First-principles data

When Nb2NiSe2S4 (C2/m) (at 300 K) is calculated with r2SCAN+rVV10, the lattice contribution to the thermal conductivity along a within one grain of size 100 nm is 1.1 W/(m K), the lattice contribution to the thermal conductivity along b within one grain of size 100 nm is 17 W/(m K) and the c-axis κph within one 100 nm crystallite is 5.7 W/(m K).
When SrLaAgSe3 (strontium lanthanum silver selenide) (#62) (T = 300 K) is calculated with r2SCAN+rVV10, the lattice contribution to the thermal conductivity along a within one grain of size 100 nm is 0.84 W/(m K), the lattice contribution to the thermal conductivity along b within one grain of size 100 nm is 1.4 W/(m K) and the c-axis κph within one 100 nm crystallite is 0.60 W/(m K).
We ran r2SCAN+rVV10 on PbS (lead sulfide) (#186) (T = 300 K) and found that its lattice contribution to the thermal conductivity along a within one grain of size 100 nm is 1.2 W/(m K), its lattice contribution to the thermal conductivity along b within one grain of size 100 nm is 1.2 W/(m K) and its c-axis κph within one 100 nm crystallite is 1.8 W/(m K).
When KMgBi (P4/nmm) (at 300 K) is calculated with r2SCAN+rVV10, the lattice contribution to the thermal conductivity along a within one grain of size 100 nm is 2.8 W/(m K), the lattice contribution to the thermal conductivity along b within one grain of size 100 nm is 2.8 W/(m K) and the c-axis κph within one 100 nm crystallite is 0.78 W/(m K).
We ran r2SCAN meta-GGA on Zn2Sc2O5 (R3m) (at 600 K) and found that its lattice contribution to the thermal conductivity along a within one grain of size 100 nm is 4.9 W/(m K), its lattice contribution to the thermal conductivity along b within one grain of size 100 nm is 4.9 W/(m K) and its c-axis κph within one 100 nm crystallite is 2.5 W/(m K).
When CuPt-ordered InGaAs2 (#160) (T = 600 K) is calculated with r2SCAN+rVV10, the lattice contribution to the thermal conductivity along a within one grain of size 100 nm is 5.2 W/(m K), the lattice contribution to the thermal conductivity along b within one grain of size 100 nm is 5.2 W/(m K) and the c-axis κph within one 100 nm crystallite is 4.0 W/(m K).
We ran r2SCAN meta-GGA on RbYO2 (rubidium yttrium oxide) (#166) (T = 300 K) and found that its lattice contribution to the thermal conductivity along a within one grain of size 100 nm is 7.2 W/(m K), its lattice contribution to the thermal conductivity along b within one grain of size 100 nm is 7.2 W/(m K) and its c-axis κph within one 100 nm crystallite is 3.2 W/(m K).
We ran r2SCAN meta-GGA on Zn4MnS5 (zinc manganese sulfide) (#156) (T = 300 K) and found that its lattice contribution to the thermal conductivity along a within one grain of size 100 nm is 8.1 W/(m K), its lattice contribution to the thermal conductivity along b within one grain of size 100 nm is 8.1 W/(m K) and its c-axis κph within one 100 nm crystallite is 4.8 W/(m K).